{"formula": "ordered Sn₀.₀₆₂₅Ge₀.₉₃₇₅", "sg": "R3m, rhombohedral", "case": "neutral missing Ge atom (V_Ge) (site 14 of 15), tin-rich, 48 atoms/cell", "xc": "DFT (LDA)", "remark": "doubtful: it includes the strain energy of another functional's geometry", "E_form [eV]": 2.47}
{"formula": "In₆PAs₂Sb₃", "sg": "Cm, monoclinic", "case": "neutral missing As atom (V_As) (site 2 of 2), 24-atom supercell, elemental reference states", "xc": "optB86b-vdW", "remark": "doubtful: it includes the strain energy of another functional's geometry", "E_form [eV]": 1.81}
{"formula": "yttrium scandium germanide YScGe₂", "sg": "Pmc2₁, orthorhombic", "case": "neutral missing Ge atom (V_Ge) (next to 2 Ge, 4 Sc and 3 Y), 32-atom supercell, elemental reference states", "xc": "DFT-HSE06", "remark": "doubtful: it includes the strain energy of another functional's geometry", "E_form [eV]": 2.29}
{"formula": "Mg2Y2Cu", "sg": "C2/c", "case": "neutral Cu-on-Y antisite, 30-atom cell, from the pure elements", "xc": "SG4", "remark": "doubtful: it includes the strain energy of another functional's geometry", "E_form [eV]": 1.18}
{"formula": "hafnium nickel silicide Hf₂NiSi₃", "sg": "Fmmm, orthorhombic", "case": "neutral Si antisite on the Ni site (Si_Ni), 36-atom supercell, elemental reference states", "xc": "r2SCAN+rVV10", "E_form [eV]": 3.36}
{"formula": "Zr₄RhCo intermetallic", "sg": "I422, tetragonal", "case": "neutral B interstitial (Bᵢ), 24-atom supercell, elemental reference states", "xc": "SOGGA", "remark": "doubtful: it includes the strain energy of another functional's geometry", "E_form [eV]": -0.30}
{"formula": "titanium zinc oxide Ti₂ZnO", "sg": "P2₁/m, monoclinic", "case": "neutral N interstitial (Nᵢ), 32-atom supercell, elemental reference states", "xc": "DFT-PBEsol", "remark": "doubtful: it relaxed to a cell whose proportions differ from the given one's by over 8%", "E_form [eV]": -1.83}
{"formula": "TiCu2Sb", "sg": "P4/mmm", "case": "neutral Ti vacancy, 32-atom cell, from the pure elements", "xc": "DFT-r2SCAN", "E_form [eV]": 1.40}
{"formula": "Ba5Au2Ga", "sg": "I4/mcm", "case": "neutral Ba vacancy (8-fold site), 32-atom cell, from the pure elements", "xc": "r2SCAN+D4+SOC", "remark": "doubtful: it includes the strain energy of another functional's geometry", "E_form [eV]": 1.07}
{"formula": "LaIrSbO", "sg": "P4/nmm, tetragonal", "case": "neutral Sb antisite on the Ir site (Sb_Ir), 32-atom supercell, elemental reference states", "xc": "r2SCAN-L", "remark": "doubtful: it includes the strain energy of another functional's geometry", "E_form [eV]": 2.29}
{"formula": "ZrNi2Cu", "sg": "I4/mmm", "case": "neutral Zr-on-Ni antisite, 32-atom cell, from the pure elements", "xc": "DFT-PBEsol", "E_form [eV]": 1.97}
{"formula": "ordered Zr₀.₅Ti₀.₅As", "sg": "R3m, rhombohedral", "case": "neutral Zr antisite on the As site (Zr_As) (6-fold site), 28-atom supercell, elemental reference states", "xc": "DFT-r2SCAN", "E_form [eV]": 5.28}
{"formula": "TaCoAl₅ intermetallic", "sg": "P4/mmm, tetragonal", "case": "neutral Ta antisite on the Al site (Ta_Al) (12-fold site), 28-atom supercell, elemental reference states", "xc": "r2SCAN+rVV10", "E_form [eV]": -0.18}
{"formula": "MgYSc₂Cu₄ intermetallic", "sg": "R3̄m, rhombohedral", "case": "neutral B interstitial (Bᵢ), 32-atom supercell, elemental reference states", "xc": "DFT-PBEsol", "E_form [eV]": 0.65}
{"formula": "Mg₂Zn₅STe₆", "sg": "R3m, rhombohedral", "case": "neutral missing Te atom (V_Te) (site 2 of 6), 42-atom supercell, elemental reference states", "xc": "DFT-PBEsol", "E_form [eV]": 2.64}
{"formula": "CoCuIn2", "sg": "P4/mmm", "case": "neutral In-on-Cu antisite, 32-atom cell, from the pure elements", "xc": "PET-OMat-S (machine-learned potential)", "remark": "doubtful: it relaxed to a cell whose proportions differ from the given one's by over 8%", "E_form [eV]": 1.20}